At the HSE06-D3(BJ)//r2SCAN+rVV10 level, the reaction N-H* + SiH(NMe2)3 → N-SiH(NMe2)2* + HNMe2 (first ligand exchange) on Si(100)-(2×1) fully terminated by H–Si–Si–NH2 dimers, all oriented the same way along the row (1.18 nm² cell) (remark: its k-points omit Γ, so the gap may be too wide) shows a post-reaction slab LUMO (vs. vacuum, any volatile product removed) of -2.69 eV.
According to HSE06-D3(BJ)//r2SCAN+rVV10, the etch step (*CH2)SiF2(CH3) + H2O(g) → *CH3 + SiF2(CH3)(OH)(g) (H2O breaking the last Si-C back bond) on α-cristobalite SiO2(101) with 4.9 single silanols per nm² (1.63 nm² cell) has an E_LUMO of the reacted slab (E_vac = 0, any gas product removed) of -1.32 eV.